Crystal, Case, Functional, Remark, Result
monoclinic gallium oxide, "Ca_Ga-Zn_Ga complex, charge -1, spin 1/2, on the Ga site with 4 O at a mean 1.84 Å and the Ga site with 6 O at a mean 2.00 Å, about C1 symmetry, nucleus: Zn with 4 O at 1.88 to 1.97 Å, part of the defect, 1.97 Å from the atom with the most spin", PBEsol on HSE06 geometries, -, CQ(⁶⁷Zn) 24.4 MHz; Voronoi atomic spin population ρ 0.025 electrons
zinc oxide (ZnO), "Ag_Zn-In_Zn complex, charge +1, spin 1/2, about C1 symmetry, nucleus: Zn with 4 O at 1.95 to 1.99 Å, 3.05 Å from the atom with the most spin", PBEsol on HSE06 geometries, "the sign means little, as η is near 1", CQ(⁶⁷Zn) -6.65 MHz